First-principles data

W_Ga-doped α-Ga2O3 (R-3c) at 3.12% Ga-site occupancy (1.3×10^21 cm^-3), periodic array of neutral dopants, at the undoped r2SCAN lattice, site symmetry 3, no spin-orbit coupling | LAK on r2SCAN geometries (remark: not checked against measurements) | electron–dopant scattering potential (rms matrix element × cell volume) for states 0.70 Å⁻¹ apart and 1.31 eV from the band edge 40 eV Å³
amorphous mixed oxide of indium, gallium and zinc in the atomic proportions 1:1:2, O atom (neighbours Zn at 1.97 Å (which has 4 O), Zn at 2.03 Å (4 O), In at 2.08 Å (5 O), In at 2.15 Å (5 O)), defect-free, quenched sample 8 | LAK ΔSCF on r2SCAN geometries (remark: not checked against measurements; a learned potential made the glass) | oxygen 1s core-level binding energy minus its mean value in the film without defects -0.03 eV
clean Ir(111), ordered monolayer of the phosphonic acid C11H25O3P (R-PO(OH)2 → RPO3H* + ½ H2, R = undecyl), 3.93 molecules per nm², 1 per cell | BEEF-vdW on rev-vdW-DF2 geometries (remark: this kind of calculation missed its lab check; such changes were mostly too negative) | work function change upon coating -1.89 eV
reaction Ni(acac)2* → Ni(CH3C(O)CHC(CH2)O)(acac)* + H* on Ni/Si-terminated NiSi(111) precovered with 2.6 N(CH3)2 per nm², 1.54 nm² cell, acac: acetylacetonate | r2SCAN+rVV10//rev-vdW-DF2 (remark: the same calculation in rev-vdW-DF2 missed its lab check on clean surfaces' barriers; a lower path, on which other bonds change too, may exist; only an estimate, as no saddle converged; it binds differently on the clean surface) | transition-state destabilisation relative to the clean surface, both energies referenced to the gas (positive = less stable) 2.40 eV
amorphous mixed oxide of indium, gallium and zinc in the atomic proportions 2:1:3, O atom (bonded to 3 In and 1 Zn; 2.99 Å from the defect) at interstitial H (charge +1; as a hydroxyl; nearest metals In at 2.5 Å, In at 2.7 Å, In at 2.8 Å, Zn at 2.9 Å and Zn at 3.1 Å) | LAK on r2SCAN geometries (remark: such values missed their lab check; a learned potential made the glass) | ¹⁷O quadrupole coupling constant (C_Q) 3.91 MHz
V2N (#162), vacancy-mediated Li diffusion, on V's site, paired with a vacancy of V | r2SCAN meta-GGA (remark: not checked against measurements; a structure wasn't relaxed in its final electronic state) | impurity–vacancy binding energy (positive if attractive) 0.49 eV
clean Au(111), ordered monolayer of the alcohol C4H10O (R-OH → RO* + ½ H2, R = butyl) | rev-vdW-DF2 (remark: this kind of calculation missed its lab check; without the herringbone reconstruction) | energetically most favorable coverage on a per-molecule basis (out of 3.92, 4.58 and 5.49) 4.58 molecules/nm²
bixbyite In2O3, Mg atom occupying an In lattice site adjacent to a Mo atom occupying an In lattice site, charge +1, spin 1/2, on the In site with 6 O at a mean 2.18 Å and the In site with 6 O at a mean 2.19 Å, about C1 symmetry, nucleus: Mo with 6 O at 1.81 to 2.20 Å, part of the defect and with the most spin | HSE06 hybrid DFT (remark: transition-metal guests' couplings missed their lab check; the orbital term is left out, and may be large) | isotropic ⁹⁵Mo hyperfine coupling a 89.9 MHz | anisotropic ⁹⁵Mo hyperfine constant b (A∥ = a + 2b) 34.9 MHz
initially bare diamond(100), with symmetric dimers (2×1), after adsorbing 7.9 HF per nm², removal of one surface atom as CF(g), 1.01 nm² cell | HSE06//r2SCAN+rVV10 (remark: not checked against measurements; an upper bound; r2SCAN+rVV10's magnetism here may be an artefact) | E_removal (easiest site found, any ligands from the surface) 9.42 eV
CuAl2 (I4/mcm), randomly placed Ru atoms on Cu sites, 11.9 per 100 lattice sites, or 36% of the Cu sites | r2SCAN on PBEsol geometries | N(EF) 0.39 states/(eV atom)
second transition state in the aqueous cleavage of the Si-Si bond of Si(OH)2-Si on an edge of a ten-atom cage cut from silicon and capped with H, as on a (100) face (a cluster model of silicon) by HF with H3O⁺, 3 further explicit waters, etchant at 1 mol/L, its parts already together, associative path; at this point: Si-Si breaks and 3 H transfers | B3LYP-D4/C-PCM | distance between the central Si and the leaving Si 3.515 angstrom | imaginary frequency magnitude 77 1/cm
TiN(111) with a full layer of NH in place of the next N layer, band of the N-H stretch of hydrogen-bonded NH bonded to three Ti (2 modes per cell) at the reacting site after the step N-H* + MoO2Cl2 → N-MoO2Cl* + HCl, 0.9 nm² cell | r2SCAN+rVV10 (remark: not checked against measurements; an idealized termination; the product may have lower forms) | IR intensity per cell with the field normal to the surface 10 km/mol
a bilayer of SnSSe (S-Sn-Se from the bottom) on ZrS2 midway between AbC AbC and AbC BcA stacking, sites lettered from the bottom, anions in capitals, strained to a common lattice | optB86b-vdW (remark: not checked against measurements; sensitive to the choice of valence shells) | total energy relative to the AbC AbC-stacked bilayer 24.48 meV per unit cell | van der Waals gap (distance between facing atomic planes) 3.065 angstrom
wurtzite AlN, Mg atom occupying an Al lattice site adjacent to a N vacancy, charge -1, spin 1/2, about Cs symmetry, nucleus: N with 4 Al at 1.88 to 1.90 Å, 1.9 Å from the atom with the most spin, mean of 2 alike | HSE06 hybrid DFT | ¹⁴N principal hyperfine coupling constant (smallest in magnitude) 11.5 MHz | ¹⁴N principal hyperfine coupling constant (middle by magnitude) 11.7 MHz | ¹⁴N hyperfine A-tensor eigenvalue with the largest absolute value 14.9 MHz | core-polarization correction to the ¹⁴N Fermi-contact hyperfine coupling -0.77 MHz
monoclinic HfO2 (#14), Ba atom occupying a Hf lattice site adjacent to H at an interstitial site, net spin 1 μB at charge 0 and 0 μB at charge -1, in a metastable form at charge -1 | HSE06 hybrid DFT (remark: one charge is never the lowest (negative U)) | ΔQ in the one-dimensional configuration coordinate diagram (0/-1) 5.01 amu^½ Å | ΔR_max between charge states 0 and -1 0.30 angstrom
adsorbate-free β-Ga2O3(010), surface O atom (bonded to Ga, and to Si of the adsorbate; 0.5 Å above the adsorbate-free surface's top heavy atom) beside reacted SiH2I2 (split into SiH2 (on O) and 2 × I (on Ga)), coverage 0.73 per nm² | r2SCAN ΔSCF on r2SCAN+rVV10 geometries (remark: its lab check passed, but had no case like this; the surface is metastable, as it has a lower form; other products may be lower) | binding energy Eb of the oxygen 1s level with respect to the vacuum level of the surface without adsorbates (calibrated to one measured line) 537.31 eV | ΔBE(O 1s) vs. the substrate peak 0.97 eV | initial-state component of the O 1s binding energy shift with respect to the substrate line 0.61 eV | O 1s final-state shift vs. the substrate line 0.36 eV
O/Ru(10-10) at a coverage of 1.1 atoms/nm², recoil ejection of O from the surface, kick along the outward normal to the O atom, which has 3 O-Ru bonds to the surface and is outermost, 0.92 nm² cell at 0 K, one trajectory after a recoil of 6.261 eV | r2SCAN molecular dynamics | force on oxygen directed back towards the surface at 6.44 fs 4.23 eV/Å | force on oxygen directed back towards the surface at 14.37 fs 2.95 eV/Å | force on oxygen directed back towards the surface at 24.67 fs 1.81 eV/Å | force on oxygen directed back towards the surface at 37.63 fs 1.09 eV/Å | force on oxygen directed back towards the surface at 53.37 fs 0.53 eV/Å
alpha-Al2O3 (R-3c), Ca on Al's site next to Hf on Al's site, in its lowest form at each charge | DD-r2SCAN (remark: not checked against measurements) | relaxation volume in charge state -1 with the Fermi level at the valence band maximum 24.3 Å^3 | defect relaxation volume in charge state -1 at EF = E_CBM 16.3 Å^3
CoSi2 (#225), vacancy-mediated Sc diffusion, starting from Sc on Co's site and a vacancy of Co, whose lowest pair has Sc moved to Si's site | PBEsol on r2SCAN geometries (remark: the same calculation in r2SCAN missed its lab check) | activation energy for diffusion with a frozen-in vacancy concentration 0.81 eV
one added water molecule (whole or as two hydroxyls) in amorphous In-Ga-Zn oxide (In:Ga:Zn = 1:4:1) | HSE06 hybrid DFT (remark: a learned potential made the glass; not checked against measurements, and a related check on crystals missed) | site-to-site standard deviation beside voids of the dissociated-minus-intact energy (two hydroxyls minus whole molecule) 0.35 eV
uncovered (110) surface of SnO2 with the rutile structure, ordered monolayer of the thiol C12H23F3S (R-SH → RS* + H*, R = 12,12,12-trifluorododecyl, H* on a surface anion) | rev-vdW-DF2 (remark: not checked against measurements; sensitive to the slab's thickness; a small difference, which magnifies errors) | grafting energy per additional molecule between grafting densities of 2.33 and 3.11 nm⁻² (negative = favourable) -2.2 eV | grafting energy per additional molecule between grafting densities of 3.11 and 4.66 nm⁻² (negative = favourable) -0.8 eV
SiO2 on Si(111) (model 2), Si atom (bonded to 3 O at 1.61 to 1.63 Å and 1 Si at 2.34 Å; 4.0 Å from the defect's centre; 0.6 Å into the amorphous SiO2 from the interface) at a Si dangling bond (backed by three O) (charge 0; spin moment 1 μB; 1.2 Å into the amorphous SiO2 from the interface) in a stack | HSE06 ΔSCF (remark: atoms' shifts narrowly missed their lab check; one small model of the interface; the mean of any spin-split line; the frozen core made Si's shifts 12% too large in test molecules; includes this model's interface dipole) | Si 2p binding energy shift with respect to the average in the interior of defect-free silicon 2.57 eV
elementary step RuF5* + AlH3* → AlH3F* + RuF4* on Al/Ru-terminated RuAl(110) | harmonic transition-state theory on rev-vdW-DF2 (remark: this method missed its lab check on barriers) | log10 of the site-normalized backward rate constant in s⁻¹ at unit coverages, 300 °C 0.4
antipolar orthorhombic (Pbca) HfO2 with Ba on 6.25% of the cation sites and compensating vacancies on 3.12% of the O sites, clamped to the polar phase's (111) plane at 0% biaxial strain, in its own lowest orientation, one quasi-random Hf30Ba2O62 cell | r2SCAN+rVV10 (remark: not checked against measurements) | min(apc, bpc, cpc) 4.991 angstrom | bpc (apc ≤ bpc ≤ cpc) 5.115 angstrom | pseudocubic long-axis length 5.276 angstrom